Computed values

[r²SCAN] (021)-oriented Sr2Cu3Ge5 surface [Ibam, no. 72]: work function = 3.80 eV
[r²SCAN] Sc2Ge [Pnma], (101) surface: work function = 3.50 eV
[r²SCAN+rVV10] (201)-oriented Y3CuSn2 surface [Pnma, no. 62]: work function = 3.75 eV
[r²SCAN] (100)-oriented La3SbI3 surface [I4_132, no. 214]: work function = 2.84 eV
[r²SCAN+rVV10] BiAuTe [C2/m], (101) surface: work function = 4.70 eV
[r²SCAN] ZrAuGa2 [P4/mmm], (110) surface: work function = 4.00 eV
[r²SCAN] TiNbTc2 [Fm-3m], (210) surface: work function = 3.98 eV
[r²SCAN] (001)-oriented Y2Ni5B4 surface [C2/m, no. 12], no spin: work function = 2.78 eV